RuNiTi4 (space group P4/mmm) / r²SCAN / ε′(633 nm) 4.3 / ε2 at 633 nm 29
Bi3ZnTi5 (space group P63/mcm) / r²SCAN / ε′(633 nm) 2.4 / ε2 at 633 nm 17
BiPd6Li (space group P4/mmm) / r²SCAN / ε′(633 nm) -7.9 / ε2 at 633 nm 26
Ca2PdZn6 (space group P-3m1) / r²SCAN / ε′(633 nm) -21 / ε2 at 633 nm 16
PuRu3C (space group Pm-3m) / r²SCAN / ε′(633 nm) 11 / ε2 at 633 nm 27
ZnCu6Pt (space group P4/mmm) / r²SCAN / ε′(633 nm) -13 / ε2 at 633 nm 12
Mg4Ba3Ge4 (space group Immm) / r²SCAN / ε′(633 nm) 18 / ε2 at 633 nm 21
Ni2CoAs4 (space group C2/m) / r²SCAN / ε′(633 nm) -0.79 / ε2 at 633 nm 23
AlBa2Ge2 (space group Ibam) / r²SCAN / ε′(633 nm) 8.1 / ε2 at 633 nm 12
BiBaO3 (space group R-3) / r²SCAN / ε′(633 nm) 4.0 / ε2 at 633 nm 0.04
Ir2TaTiCa (space group I-4m2) / r²SCAN / ε′(633 nm) 4.1 / ε2 at 633 nm 13
Mg2NiGe2 (space group C2/m) / r²SCAN / ε′(633 nm) 5.4 / ε2 at 633 nm 19
NiSbP (space group P213) / r²SCAN / ε′(633 nm) 12 / ε2 at 633 nm 42
NiCoNb4 (space group P4/mcc) / r²SCAN / ε′(633 nm) -5.1 / ε2 at 633 nm 31
Pt3As2 (space group Ibam) / r²SCAN / ε′(633 nm) -4.5 / ε2 at 633 nm 21
brownmillerite Co2Sr2O5 (space group Ima2) / r2SCAN+U / ε′(633 nm) 5.9 / ε2 at 633 nm 1.5
Y3PtIn5 (space group P-62m) / r²SCAN / ε′(633 nm) 2.6 / ε2 at 633 nm 26
AuPd6Sc (space group P4/mmm) / r²SCAN / ε′(633 nm) 3.8 / ε2 at 633 nm 18
Sn3Rh2Ba2 (space group C2/m) / r²SCAN / ε′(633 nm) 2.5 / ε2 at 633 nm 15
Pd5BaSi2 (space group Immm) / r²SCAN / ε′(633 nm) -2.0 / ε2 at 633 nm 16
BiPd2Sc (space group Fm-3m) / r²SCAN / ε′(633 nm) -6.2 / ε2 at 633 nm 16
PtCo2W (space group I-4m2) / r²SCAN / ε′(633 nm) 11 / ε2 at 633 nm 28
Mg3AmP3 (space group P63/mmc) / r²SCAN / ε′(633 nm) 5.9 / ε2 at 633 nm 3.5
Pt14NbTa (space group P4/mmm) / r²SCAN / ε′(633 nm) -12 / ε2 at 633 nm 37